First-principles data

Crystal	Space group	Theory	Plasma frequency [eV]	Rms Fermi velocity [×10⁵ m/s]	Resistivity times mean free path [×10⁻¹⁶ Ω m²]	Lowest plasma frequency [eV]	Highest plasma frequency [eV]	Resistivity times mean free path along best axis [×10⁻¹⁶ Ω m²]
CoSrN3	Cmcm, no. 63	r²SCAN	1.87	3.29	50.9	0.42	2.49	31.8
CrMoB	Pnma, no. 62	r²SCAN	4.26	3.46	10.0	3.93	4.83	8.23
SnZrK2Te4	P2/m, no. 10	r²SCAN+rVV10	0.37	2.16	880	0.15	0.46	527
Ga2Rh3Sc	P-3m1, no. 164	r²SCAN	3.82	5.79	21.0	3.44	3.99	19.7
In3AuLa3Ge2	P-62m, no. 189	r²SCAN	2.68	3.48	26.5	2.24	2.87	25.0
Mg3Ca	P63/mmc, no. 194	r²SCAN	4.95	6.92	14.4	4.41	5.20	13.4
Au2Sn2Sb	Cc	r²SCAN+rVV10	4.28	6.83	19.3	3.93	4.69	16.8
RhTaB2	Pnma, no. 62	r²SCAN	3.23	3.09	15.6	2.41	3.64	13.1